{"compound": "tetragonal ScBiO₂S", "space_group": "I4mm", "method": "GGA-PBE", "remark": "without LO-TO splitting", "maximum zone-center phonon frequency (no LO-TO splitting) [cm-1]": 514}